First-principles data

(110) ordered GaSb0.75As0.25 surface (I-42m), outermost layer Ga, subsurface 2 Sb and, on the other side, outermost layer Ga2SbAs, subsurface Ga by r²SCAN+rVV10 → average surface formation energy 0.71 J m⁻², average tensile surface stress (τ_11 + τ_22)/2 0.5 N/m
(001) Ni2CoSe4 surface (C2/m), outermost layer a half-occupied layer of Ni, subsurface Se by r2SCAN meta-GGA → average surface formation energy 0.58 J m⁻², average tensile surface stress (τ_11 + τ_22)/2 1.1 N/m